{"compound": "α-AlF3(01-12) at the pentacoordinated surface site", "system": "reaction Al* + 3 F* → Al vacancy + AlF3(g) at a top Al atom (originally bonded to 5 F), in-plane supercell area: 1.92 nm2", "method": "HSE06-D3(BJ)//r2SCAN+rVV10", "remark": "not checked against measurements", "desorption energy of the etch product [eV]": 5.23}
{"compound": "amorphous Al2O3 with 7.2 F per nm²", "system": "reaction AlCl* + 2 F* → Al vacancy + AlF2Cl(g) at a top Al atom (originally bonded to 2 O and 2 F), 1.11 nm² cell", "method": "ωB97M-V//r2SCAN+rVV10", "remark": "not checked against measurements; one patch of a glass that a learned potential made; the surface is metastable, as it has a lower form", "desorption energy of the etch product [eV]": 3.16}
{"compound": "amorphous HfO2 with an unpassivated surface", "system": "reaction Hf(acac)4* + 4 H* (on O) → Hf vacancy holding 4 H + Hf(acac)4(g) at a top Hf atom (originally bonded to 5 O), in-plane supercell area: 1.19 nm2", "method": "rev-vdW-DF2//r2SCAN+rVV10", "remark": "not checked against measurements; a state may be metastable; crowded by its periodic images; one patch of a glass that a learned potential made", "desorption energy of the etch product [eV]": 2.31}